a-InGaZnO4 model prepared by cooling at 3 K/ps, O atom (bonded to 3 In and 1 Ga; 2.80 Å from the defect) at an O vacancy holding one H (charge +1; as H on metal; the missing O was bonded to 3 In and 1 Zn; nearest metals Zn at 2.0 Å, In at 2.0 Å, In at 2.7 Å, In at 3.1 Å and Ga at 3.3 Å) by r²SCAN (remark: such values missed their lab check; a learned potential made the glass) → ¹⁷O C_Q -3.90 MHz, asymmetry parameter of the nuclear quadrupole interaction 0.10
amorphous Ga-Zn oxide (Ga:Zn = 5:1), O atom (bonded to 2 Ga and 1 Zn; 2.93 Å from the defect) at interstitial H (charge -1; as H on metal; nearest metals Ga at 1.6 Å, Ga at 2.5 Å, Ga at 2.8 Å, Ga at 3.0 Å and Ga at 3.3 Å) by r²SCAN (remark: such values missed their lab check; a learned potential made the glass; usually not the lowest form at this charge) → ¹⁷O C_Q 4.11 MHz, asymmetry parameter of the nuclear quadrupole interaction 0.54
In-Ga-Zn oxide (amorphous, 2:1:2 metal atomic ratio), O atom (bonded to 2 In and 2 Ga; 3.18 Å from the defect) at interstitial H (charge -1; as a hydroxyl; nearest metals Zn at 2.4 Å, Ga at 2.5 Å, Ga at 2.6 Å, In at 2.8 Å and Ga at 2.8 Å) by LAK on r²SCAN geometries (remark: such values missed their lab check; a learned potential made the glass; the structure isn't a minimum in HSE06; it may ionize in a larger cell; metals trap two of the electrons, and in HSE06 such forms are almost never as stable as charge +1; includes a lasting rearrangement of the glass) → ¹⁷O C_Q -2.24 MHz
Ga2O3 in the amorphous state, O atom (bonded to 3 Ga at 1.86 to 2.02 Å), pristine structure from quench run 1 by r²SCAN (remark: such values missed their lab check; a learned potential made the glass) → ¹⁷O C_Q 4.28 MHz, asymmetry parameter of the nuclear quadrupole interaction 0.38
In-Ga-Zn oxide (amorphous, 2:1:3 metal atomic ratio), O atom (bonded to 3 In and 1 Zn at 2.06 to 2.43 Å), pristine structure from quench run 1 by HSE06 on r²SCAN geometries (remark: such values missed their lab check; a learned potential made the glass) → ¹⁷O C_Q 5.39 MHz
amorphous In-Ga-Zn oxide (In:Ga:Zn = 1:3:2), O atom (bonded to 2 Ga and 1 Zn; 3.87 Å from the defect) at an O vacancy holding two H (charge +2; as one H on metal and a hydroxyl; the missing O was bonded to 2 Ga and 1 Zn; nearest metals Ga at 1.9 Å, Ga at 2.0 Å, Zn at 2.9 Å, Ga at 3.3 Å and Ga at 3.3 Å) by r²SCAN (remark: such values missed their lab check; a learned potential made the glass) → ¹⁷O C_Q 4.09 MHz, asymmetry parameter of the nuclear quadrupole interaction 0.36
In-Ga-Zn oxide (amorphous, 5:1:3 metal atomic ratio), O atom (bonded to 2 In and 2 Zn; 2.71 Å from the defect) at an O vacancy (charge +2; the missing O was bonded to 3 In and 1 Zn; nearest metals In at 2.3 Å, In at 2.7 Å, Zn at 2.7 Å, In at 2.8 Å and In at 3.4 Å) by LAK on r²SCAN geometries (remark: such values missed their lab check; a learned potential made the glass; includes a lasting rearrangement of the glass; the sign means little, as η is near 1) → ¹⁷O C_Q -1.77 MHz
amorphous In-Zn oxide (In:Zn = 1:3), O atom (neighbours Zn at 1.98 Å (which has 4 O), Zn at 1.99 Å (4 O), Zn at 2.06 Å (3 O), In at 2.10 Å (5 O); 2.74 Å from the defect) at an O vacancy (charge 0; the missing O was bonded to 2 In and 2 Zn; nearest metals Zn at 1.6 Å, Zn at 1.8 Å, In at 1.9 Å, In at 2.8 Å and Zn at 2.9 Å) by HSE06 on r²SCAN geometries (remark: such values missed their lab check; a learned potential made the glass; the sign means little, as η is near 1) → ¹⁷O C_Q 1.00 MHz, asymmetry parameter of the nuclear quadrupole interaction 0.69
amorphous indium gallium oxide with an atomic In:Ga ratio of 3:1, O atom (bonded to 3 In; 3.16 Å from the defect) at an O vacancy (charge +2; the missing O was bonded to 4 In; nearest metals In at 2.3 Å, In at 2.3 Å, In at 2.5 Å, In at 3.0 Å and In at 3.2 Å) by r²SCAN (remark: such values missed their lab check; a learned potential made the glass; includes a lasting rearrangement of the glass) → ¹⁷O C_Q 5.69 MHz, asymmetry parameter of the nuclear quadrupole interaction 0.36
amorphous In-Ga-Zn oxide (In:Ga:Zn = 1:1:2), O atom (bonded to 1 In and 2 Zn; 3.98 Å from the defect) at interstitial H (charge -1; as a hydroxyl; nearest metals Ga at 2.5 Å, In at 2.7 Å, Ga at 2.8 Å, In at 3.0 Å and Zn at 3.1 Å) by r²SCAN (remark: such values missed their lab check; a learned potential made the glass; the structure isn't a minimum in HSE06; metals trap two of the electrons, and in HSE06 such forms are almost never as stable as charge +1; includes a lasting rearrangement of the glass; the sign means little, as η is near 1) → ¹⁷O C_Q 5.02 MHz, asymmetry parameter of the nuclear quadrupole interaction 0.95
In-Ga-Zn oxide (amorphous, 3:1:2 metal atomic ratio), O atom (bonded to 2 In and 1 Ga; 1.75 Å from the defect) at interstitial H (charge +1; as a hydroxyl; nearest metals In at 2.5 Å, Zn at 2.5 Å, Zn at 2.5 Å, Ga at 2.7 Å and Ga at 3.0 Å) by LAK on r²SCAN geometries (remark: such values missed their lab check; a learned potential made the glass) → ¹⁷O C_Q 3.57 MHz
amorphous In-Ga-Zn oxide (In:Ga:Zn = 4:2:3), O atom (bonded to 1 In, 1 Ga and 2 Zn at 1.85 to 2.28 Å), defect-free, quenched sample 5 by LAK on r²SCAN geometries (remark: such values missed their lab check; a learned potential made the glass) → ¹⁷O C_Q 2.64 MHz